Calculated properties

Calculations on rhombohedral HfSiO4 (space group R-3m) ((0001) biaxial strain, ε = +1.5%) with PBE yield a total energy per atom referenced to zero strain of 4.448 meV per atom and an average in-plane stress (tensile positive) of 2.158 GPa.

With PBE, we obtain for GeY2S4 (space group I-4m2) (+1.5% uniaxial strain along [001]) a total energy per atom referenced to zero strain of 1.748 meV per atom and a uniaxial stress (+ tensile, − compressive) of 1.605 GPa.

With CHGNet 0.3.0 (machine-learned potential), we obtain for theta-Al2O3 (space group C2/m) (+1.6% biaxial strain in the (001) plane) a total energy per atom referenced to zero strain of 4.366 meV per atom and an average in-plane stress (tensile positive) of 4.628 GPa.

Calculations on rhombohedral PtAgCu2 (space group R-3m) (+0.8% strain applied along the [0001] axis) with PET-OMAD-S (machine-learned potential) yield a total energy per atom referenced to zero strain of 0.496 meV per atom and a uniaxial stress (+ tensile, − compressive) of 1.471 GPa.

Calculations on monoclinic Sn2Ge2SeSTe2 (space group Pm) ((001) biaxial strain, ε = -3%) with LDA (remark: doubtful) yield a total energy per atom referenced to zero strain of 11.92 meV per atom.

Calculations on TiO2 (space group Fd-3m) (+1.5% biaxial strain in the (001) plane) with LDA yield a total energy per atom referenced to zero strain of 2.008 meV per atom and an average in-plane stress (tensile positive) of 0.943 GPa.

With PET-OMat-S (machine-learned potential), we obtain for orthorhombic NbVO4 (space group Pmn21) (+2.25% [010] uniaxial strain, lateral dimensions fixed) a total energy per atom referenced to zero strain of 3.600 meV per atom and a uniaxial stress (+ tensile, − compressive) of 4.299 GPa.

Calculations on a 2D slab of MoVS4 (uniaxially strained in-plane by +1.6%, normal to a shortest lattice vector, remaining dimensions unchanged) with SevenNet-l3i5 (machine-learned potential) yield a total energy per atom referenced to zero strain of 2.563 meV per atom and a uniaxial stress (tension positive) of 1.739 N/m.

Calculations on W2Mo2Se7Te (space group Pm) (+1% biaxial strain in the (001) plane) with PET-OMAD-S+D3(BJ) (machine-learned potential) yield a total energy per atom referenced to zero strain of 2.727 meV per atom and an average in-plane stress (tensile positive) of 2.235 GPa.

With SevenNet-l3i5 (machine-learned potential), we obtain for monoclinic ordered Mg0.25Zn0.75O (space group Cm) (-0.5% strain applied along the [001] axis) a total energy per atom referenced to zero strain of 0.108 meV per atom and a uniaxial stress (+ tensile, − compressive) of -0.554 GPa.

Calculations on monoclinic Pt3PdSi4 (space group Pm) ((100) biaxial strain, ε = +1.2%) with SevenNet-0 (machine-learned potential) yield a total energy per atom referenced to zero strain of 2.258 meV per atom and an average in-plane stress (tensile positive) of 1.964 GPa.

Calculations on zinc-blende ZnTe ((001) biaxial strain, ε = +3.6%) with Stillinger-Weber (force field) yield a total energy per atom referenced to zero strain of 16.45 meV per atom and an average in-plane stress (tensile positive) of 2.611 GPa.

With r2SCAN, we obtain for rhombohedral TlBiSeTe (space group R3m) ((0001) biaxial strain, ε = -2%) a total energy per atom referenced to zero strain of 5.127 meV per atom and an average in-plane stress (tensile positive) of -1.222 GPa.

Calculations on ScGaAl2O6 (space group R3) (+3% biaxial strain in the (0001) plane) with PBE yield a total energy per atom referenced to zero strain of 22.91 meV per atom and an average in-plane stress (tensile positive) of 12.23 GPa.

With PBE, we obtain for tetragonal PbTiO3 ((001) biaxial strain, ε = -3.6%) (remark: doubtful: it relaxed to a cell whose proportions differ from the given one's by over 8%) a total energy per atom referenced to zero strain of 20.62 meV per atom and an average in-plane stress (tensile positive) of -6.660 GPa.

With PBEsol, we obtain for InGaSe2 (space group I222) (+1.2% biaxial strain in the (001) plane) a total energy per atom referenced to zero strain of 1.354 meV per atom and an average in-plane stress (tensile positive) of 0.850 GPa.

With PBEsol, we obtain for orthorhombic ordered W0.5Mo0.5 (space group Cmme) ((100) in-plane biaxial strain of +3%, no out-of-plane cell relaxation) (remark: doubtful) a total energy per atom referenced to zero strain of 55.70 meV per atom.

With PBEsol, we obtain for tetragonal NaZnP (space group P4/nmm) (+3% [001] uniaxial strain, lateral dimensions fixed) a total energy per atom referenced to zero strain of 3.155 meV per atom and a uniaxial stress (+ tensile, − compressive) of 2.000 GPa.

Calculations on orthorhombic Fe7Pt8Ni (space group Cmmm) ((001) biaxial strain, ε = -2%) with MACE-MPA-0 (machine-learned potential) yield a total energy per atom referenced to zero strain of 12.57 meV per atom and an average in-plane stress (tensile positive) of -7.268 GPa.

Calculations on orthorhombic ordered Ta0.5Nb0.5N (space group Ama2) ((100) biaxial strain, ε = -0.8%) with MACE-MPA-0 (machine-learned potential) yield a total energy per atom referenced to zero strain of 3.505 meV per atom and an average in-plane stress (tensile positive) of -6.502 GPa.

With GFN1-xTB (tight binding), we obtain for cubic ordered Ga0.75Al0.25N (space group P-43m) ((001) biaxial strain, ε = -2%) a total energy per atom referenced to zero strain of 4.819 meV per atom and an average in-plane stress (tensile positive) of -3.076 GPa.

Calculations on rhombohedral Al2CS (space group R3m) (-0.5% strain applied along the [1-100] axis) with PET-OMAD-S (machine-learned potential) yield a total energy per atom referenced to zero strain of 0.217 meV per atom and a uniaxial stress (+ tensile, − compressive) of -0.913 GPa.

With PET-MAD-S 1.6 (machine-learned potential), we obtain for monoclinic Hf2CuAl3 (space group Cm) ((001) biaxial strain, ε = -3%) a total energy per atom referenced to zero strain of 26.04 meV per atom and an average in-plane stress (tensile positive) of -8.598 GPa.

With PBEsol, we obtain for trigonal Cd3MgZn2O6 (space group P31m) (+0.5% strain applied along the [11-20] axis) a total energy per atom referenced to zero strain of 0.075 meV per atom and a uniaxial stress (+ tensile, − compressive) of 0.377 GPa.

Calculations on tetragonal Fe4Co3Pt (space group P4/mmm) ((100) biaxial strain, ε = +1%) with PET-OMat-S (machine-learned potential) yield a total energy per atom referenced to zero strain of 0.442 meV per atom and an average in-plane stress (tensile positive) of 0.703 GPa.

Calculations on willemite-II Si3N4 (space group I-43d) (+1.6% strain applied along the [001] axis) with PET-MAD-S 1.6+D3(BJ) (machine-learned potential) yield a total energy per atom referenced to zero strain of 1.788 meV per atom and a uniaxial stress (+ tensile, − compressive) of 3.854 GPa.

Calculations on monoclinic Ni3GeSi2 (space group Pm) (+2% strain applied along the [001] axis) with SevenNet-0 (machine-learned potential) yield a total energy per atom referenced to zero strain of 0.523 meV per atom and a uniaxial stress (+ tensile, − compressive) of 0.709 GPa.

Calculations on orthorhombic ordered Hg0.5Zn0.5O (space group Cmmm) (+3.6% [100] uniaxial strain, lateral dimensions fixed) with PBE yield a total energy per atom referenced to zero strain of 6.301 meV per atom and a uniaxial stress (+ tensile, − compressive) of 3.664 GPa.

Calculations on tetragonal WCrO6 (space group P4/mmm) ((001) biaxial strain, ε = -1%) with MACE-MPA-0 (machine-learned potential) yield a total energy per atom referenced to zero strain of 2.864 meV per atom and an average in-plane stress (tensile positive) of -3.596 GPa.

With PBEsol, we obtain for cubic InWO3 (space group Pm-3m) (-0.75% strain applied along the [001] axis) a total energy per atom referenced to zero strain of 0.832 meV per atom and a uniaxial stress (+ tensile, − compressive) of -2.715 GPa.

Calculations on Na2TaNbO6 (space group Amm2) (+2.4% uniaxial strain along [010], other dimensions held) with MACE-MPA-0 (machine-learned potential) yield a total energy per atom referenced to zero strain of 4.913 meV per atom and a uniaxial stress (+ tensile, − compressive) of 4.870 GPa.

Calculations on monoclinic ordered Ge0.5Si0.5O2 (space group C2) (+0.75% strain applied along the [100] axis) with PBE yield a total energy per atom referenced to zero strain of 0.119 meV per atom and a uniaxial stress (+ tensile, − compressive) of 0.442 GPa.